At the r²SCAN+rVV10 level, monoclinic In2Sn2Te5 (No. 12) shows a gap slope with pressure of -320 meV/GPa, a computed gap slope with log volume of 6.37 eV, a computed least direct gap slope with log volume of 4.46 eV and a hydrostatic bulk modulus of 19.9 GPa.
At the r2SCAN meta-GGA level, ringwoodite (Mg2O4Si) shows a gap slope with pressure of 55.7 meV/GPa, a computed gap slope with log volume of -10.7 eV, a computed least direct gap slope with log volume of -11.0 eV and a hydrostatic bulk modulus of 192 GPa. Experimentally, it has a bulk modulus of 184 GPa (γ (γ-spinel), adiabatic).
According to r2SCAN meta-GGA, hexagonal AgAs2CuSr2 (No. 187) has a gap slope with pressure of 63.9 meV/GPa, a computed gap slope with log volume of -3.60 eV, a computed least direct gap slope with log volume of -3.60 eV and a hydrostatic bulk modulus of 56.4 GPa.
According to r2SCAN meta-GGA, orthorhombic BaCaGa4O8 (No. 44) has a gap slope with pressure of 26.8 meV/GPa, a computed gap slope with log volume of -2.45 eV, a computed least direct gap slope with log volume of -2.43 eV and a hydrostatic bulk modulus of 91.3 GPa.
According to r²SCAN+rVV10, triclinic MnC10O2N8H8 (No. 2) has a gap slope with pressure of -102 meV/GPa, a computed gap slope with log volume of 1.26 eV, a computed least direct gap slope with log volume of 1.24 eV, a log moment slope with log volume of 0.00 and a hydrostatic bulk modulus of 12.4 GPa.
According to r²SCAN+rVV10, monoclinic Br6CaSn2 (No. 12) has a gap slope with pressure of -103 meV/GPa, a computed gap slope with log volume of 1.94 eV, a computed least direct gap slope with log volume of 2.50 eV and a hydrostatic bulk modulus of 18.8 GPa.
At the r2SCAN meta-GGA level, triclinic LaNbO6Te (No. 2) shows a gap slope with pressure of -36.9 meV/GPa, a computed gap slope with log volume of 3.20 eV, a computed least direct gap slope with log volume of 3.37 eV and a hydrostatic bulk modulus of 86.6 GPa.
According to r²SCAN+rVV10, monoclinic C6H14N4 (No. 15) has a gap slope with pressure of 14.8 meV/GPa, a computed gap slope with log volume of -0.15 eV and a hydrostatic bulk modulus of 10.2 GPa.
According to r2SCAN meta-GGA, AgGe2AsS6 (C2/c) has a gap slope with pressure of 36.2 meV/GPa, a computed gap slope with log volume of -1.15 eV, a computed least direct gap slope with log volume of -0.02 eV and a hydrostatic bulk modulus of 31.7 GPa.
At the r2SCAN meta-GGA level, cubic Co3MnSe4 (No. 215) shows a gap slope with pressure of -55.7 meV/GPa, a computed gap slope with log volume of 1.79 eV, a computed least direct gap slope with log volume of 2.89 eV, a log moment slope with log volume of 0.41 and a hydrostatic bulk modulus of 32.2 GPa.
According to r2SCAN meta-GGA, monoclinic Lu2O5Si (No. 14) has a gap slope with pressure of 48.1 meV/GPa, a computed gap slope with log volume of -5.09 eV and a hydrostatic bulk modulus of 106 GPa. Experimentally, Lu2O5Si (C2/c) has a bulk modulus of 135 GPa.
According to r2SCAN meta-GGA, trigonal AgBaF6Ga (No. 149) has a gap slope with pressure of 1.1 meV/GPa, a computed gap slope with log volume of -0.06 eV, a computed least direct gap slope with log volume of -0.21 eV and a hydrostatic bulk modulus of 52.2 GPa.
According to r2SCAN meta-GGA, triclinic Hf2Na6O7 (No. 2) has a gap slope with pressure of 36.4 meV/GPa, a computed gap slope with log volume of -3.07 eV, a computed least direct gap slope with log volume of -2.62 eV and a hydrostatic bulk modulus of 84.2 GPa.
According to r2SCAN meta-GGA, orthorhombic Ba4Hf3O12Ti (No. 38) has a gap slope with pressure of -17.5 meV/GPa, a computed gap slope with log volume of 2.75 eV and a hydrostatic bulk modulus of 157 GPa.
According to r²SCAN+rVV10, tetragonal CdIn2Se4 (No. 121) has a gap slope with pressure of 12.0 meV/GPa, a computed gap slope with log volume of -0.42 eV, a computed least direct gap slope with log volume of -0.42 eV and a hydrostatic bulk modulus of 34.9 GPa.
According to r2SCAN meta-GGA, orthorhombic CsF5Te (No. 62) has a gap slope with pressure of -48.7 meV/GPa, a computed gap slope with log volume of 0.60 eV, a computed least direct gap slope with log volume of 0.60 eV and a hydrostatic bulk modulus of 12.3 GPa.
According to r²SCAN+rVV10, monoclinic C14H11Br2N (No. 4) has a gap slope with pressure of -38.3 meV/GPa, a computed gap slope with log volume of 0.43 eV, a computed least direct gap slope with log volume of 0.38 eV and a hydrostatic bulk modulus of 11.2 GPa.
At the r²SCAN+U level, orthorhombic Nb2Ni4O9 (No. 60) shows a gap slope with pressure of 5.7 meV/GPa, a computed gap slope with log volume of -1.03 eV, a computed least direct gap slope with log volume of -0.37 eV, a log moment slope with log volume of 0.09 and a hydrostatic bulk modulus of 180 GPa.
At the r2SCAN meta-GGA level, 24R-SiC (R3m) shows a gap slope with pressure of -0.9 meV/GPa, a computed gap slope with log volume of 0.20 eV, a computed least direct gap slope with log volume of 0.03 eV and a hydrostatic bulk modulus of 228 GPa. Experiment gives SiC (3C, F-43m) a pressure slope of the gap of -4 meV/GPa (indirect gap, initial slope at zero pressure, corrected for TO(X) phonon shift, optical absorption). Experiment gives SiC (phase not stated) a bulk modulus of 224 GPa.
According to r2SCAN meta-GGA, monoclinic O9P3Sc (No. 9) has a gap slope with pressure of 74.1 meV/GPa, a computed gap slope with log volume of -3.38 eV, a computed least direct gap slope with log volume of -3.99 eV and a hydrostatic bulk modulus of 45.5 GPa.
According to r²SCAN+rVV10, BaSr2As4 (Fdd2) has a gap slope with pressure of -22.0 meV/GPa, a computed gap slope with log volume of 0.87 eV, a computed least direct gap slope with log volume of 0.90 eV and a hydrostatic bulk modulus of 39.6 GPa.
According to r2SCAN meta-GGA, Ca2MnAs2 (Ibam) has a gap slope with pressure of -35.7 meV/GPa, a computed gap slope with log volume of 1.92 eV, a computed least direct gap slope with log volume of 1.33 eV, a log moment slope with log volume of 0.31 and a hydrostatic bulk modulus of 53.9 GPa.
According to r2SCAN meta-GGA, monoclinic AsNaO5Ti (No. 14) has a gap slope with pressure of -9.0 meV/GPa, a computed gap slope with log volume of 0.73 eV and a hydrostatic bulk modulus of 81.7 GPa.
At the r²SCAN+rVV10 level, triclinic C11H10N2O5 (No. 2) shows a gap slope with pressure of -66.3 meV/GPa, a computed gap slope with log volume of 0.92 eV, a computed least direct gap slope with log volume of 0.62 eV and a hydrostatic bulk modulus of 13.9 GPa.